Within PBE0, TlLu(CO3)2 (P321) is found to have a computed energy gap of 5.9 eV.